DFT results

Crystal	Symmetry	Method	Valence spin splitting [meV]	Valence spin splitting coefficient α [eV Å]	Conduction spin splitting [meV]	Conduction spin splitting coefficient α [eV Å]
AgIn4AlTe8	P-42m	r2SCAN+SOC	0.00	0.24	0.00	0.16